| formula | system | functional | remark | result |
|---|---|---|---|---|
| regular C-O bond near the interface of SiO2 on 4H-SiC(1-100) | 0.4 Å into the amorphous SiO2 from interface 1, total charge 0, reaction: C-O + H2O → C-OH + H-O | HISS | one path at one site in one model; may include a change elsewhere in the stack; more than one step, with one saddle converged; the products have a lower arrangement; not checked against measurements | reverse barrier 1.64 eV |
| OH-covered a-SiO2 with 4.1 OH nm⁻² | reaction O-H* + O-AlBr2* → (O)2AlBr* + HBr (later ligand exchange; following O-H* + AlBr3 → O-AlBr2* + HBr; the grafted Al is bonded to one O and one OH of the surface), 1.45 nm² cell | RPBE//r2SCAN+rVV10 | r2SCAN+rVV10 missed its lab check on barriers; one patch of a glass that a learned potential made; other bonds change too | reverse barrier (from the adsorbed products) 0.29 eV; overall barrier (largest rise from any state to a later one, desorption included) 1.30 eV |